Simulation summary

r²SCAN+rVV10 run on hydroxylated α-cristobalite SiO₂(101) (single silanols, 4.9 OH/nm²), reaction O-H* + BCl3 + NMe3 → O-BCl2* + NMe3·HCl (first ligand exchange), slab area 1.63 nm² per cell (remark: other bonds change too) finished: final-state B–O bond length (new bond) = 1.33 Å